Task: estimate the r²SCAN+rVV10 result for the reaction N-H* + SiMe3Cl → N-SiMe2Cl* + CH4 (first ligand exchange) on β-Si3N4(0001) with 6.0 NH2 and 6.0 NH per nm² (1.50 nm² cell).
Answer: q_B(reacting N, TS) -1.88 e, q_B(reacting H, TS) 0.40 e, q_B(reacting Si, TS) 2.96 e and q_B(reacting C, TS) -0.49 e